First-principles data

[r²SCAN] Zr3Pd2Al4 (C2/m, No. 12): Fermi-level DOS projected onto Zr 4d orbitals (per eV per Zr atom) = 1.20, Fermi-level DOS projected onto Pd 4d orbitals (per eV per Pd atom) = 0.37, Fermi-level DOS projected onto Al 3p orbitals (per eV per Al atom) = 0.30